| compound | symmetry | case | theory | remark | result |
|---|---|---|---|---|---|
| HCO adsorbed on Ru(10-15) precovered with 1.8 PhEt per nm² | - | 1.69 nm² cell, PhEt: ethylbenzene | r2SCAN+rVV10//rev-vdW-DF2 | the same calculation in rev-vdW-DF2 missed its lab check on clean surfaces; the clean surface's cell may differ in width | change in E$_{ads}$ with respect to the pristine surface (positive = less strongly bound) 0.29 eV |
| Ni$_3$Al | Pm$\bar{3}$m | N interstitial (N$_{\mathrm{i}}$), lowest-energy site, N coordinated by 6 Ni, relative to gas-phase N$_2$ | PBEsol on rescaled r2SCAN geometries | not checked against measurements; run without spin, though r2SCAN would give the crystal moments | solution energy E$_{sol}$ excluding zero-point energy -0.65 eV; E$_{sol}$ incl. r2SCAN ZPE -0.60 eV |
| cubic BN | - | Mn incorporated on the B sublattice (MnB), total magnetization (μB): 1 for q = +1, 2 for q = 0, metastable minimum for q = 0 | HISS + one-dimensional multiphonon theory with HSE06 coupling | a lower electronic state was found; other routes probably dominate; such values missed their lab check badly, and real capture can be far faster | direct nonradiative multiphonon hole capture cross section at room temperature, initial charge state 0 1.3e-21 cm² |
| addition of C$_7$H$_6$O$_3$ to [WO$_3$(OH)]⁻ in water to give [WO$_2$(C$_7$H$_4$O$_3$)(OH)(H$_2$O)]⁻ | - | ligand, in any protonation state: salicylate | r2SCAN-D4/SMD//B3LYP-D4 with no outer waters | not checked against measurements, and ωB97M-V/SMD's mean absolute error on binding constants is 9.3 log units | base-10 logarithm of the equilibrium constant at 25 °C 2.0 |
| V_O in a-Ga-Sn-Zn-O (Ga:Sn:Zn = 1:2:4) | - | mean over 4 sites with 1 Ga + 1 Sn + 2 Zn around the O site, Fermi level at the conduction band minimum, against ½O2 | hybrid DFT (HSE06) | a learned potential made the glass; not checked against measurements | defect formation energy, q = +2 3.06 eV |
| Ni$_3$Si | Pm$\bar{3}$m | Cu incorporated on the Ni sublattice (CuNi) | optB86b-vdW on r2SCAN geometries | not checked against measurements | dissolution energy of Cu with elemental bulk Cu and Ni as reference states 0.43 eV |
| non-crystalline In-Zn oxide of metal composition In:Zn = 2:1 | - | O atom (bonded to 2 In and 2 Zn at 2.00 to 2.19 Å), pristine, quenched model 5 | r2SCAN with semicore states | such values missed their lab check; a learned potential made the glass | electric quadrupole coupling constant C_Q of the O-17 nucleus 2.62 MHz |
| gaseous SiBrI2 | - | name: bromodiiodosilyl radical | binary-encounter-Bethe (BEB) theory on G0W0 levels//ωB97X-D3(BJ) | this method missed its lab check | maximum of the total ionization cross section σ$_{ion}$(E) for electron collisions 18.8 Å² |
| Si diffusion along the Σ17 (530)[001] symmetric tilt grain boundary in bcc Mo | - | - | DFT (PBEsol) | the same calculation in r2SCAN missed its lab check | activation energy for migration of the Si–vacancy pair on Mo sites along [001] 1.65 eV; activation energy for migration of the Si–vacancy pair on Mo sites along [3$\bar{5}$0] 2.07 eV; barrier to silicon migration by an interstitial or interstitialcy mechanism along [001] 1.74 eV; barrier to silicon migration by an interstitial or interstitialcy mechanism along [3$\bar{5}$0] 2.33 eV |
| ZnF$_2$(110) with an extra ZnF$_2$ formula unit | - | ligand transfer F* + AlCl(CH3)2 → CH3* + AlFCl(CH3), which hands CH3 to the added Zn atom (originally bonded to 5 F), simulation cell with a 1.65 nm² cross-section parallel to the surface | ωB97M-V//r2SCAN+rVV10 | r2SCAN+rVV10 missed its lab check on barriers; a higher saddle may lie on the way; a surface atom is also pulled from its site | intrinsic barrier from the adsorbed state 0.33 eV; energy of the TS referenced to the separated reactants -1.95 eV; barrier for the reverse step, starting from the adsorbed products 0.73 eV |
| 1st TS for Si-N cleavage with OH⁻(aq) as the etching species and the Si(OH)$_3$-N(CH$_3$)SiH$_3$ cluster standing in for SiCN | - | 3 further explicit waters, etchant at 1 mol/L, associative path; at this point: Si-O forms | ωB97M-V/SMD//B3LYP-D4 | - | Wiberg bond order (WBO) of the silicon–nitrogen bond to the leaving group 0.68; charge of the central Si in Knizia's intrinsic atomic orbital scheme 1.83 e; IAO-derived partial atomic charge on the N being displaced -1.03 e; Wiberg bond index of the forming Si–O bond 0.23 |
| HfC | Fm$\bar{3}$m | Rh diffusion by exchange with a vacancy, substitutional on the C site, paired with V_C | RPBE on r2SCAN geometries | not checked against measurements; activation energies built on it missed their lab check | migration energy for three-dimensional diffusion 2.94 eV; peak energy of the highest impurity–vacancy exchange step, measured from the most strongly bound impurity–vacancy pair 1.10 eV |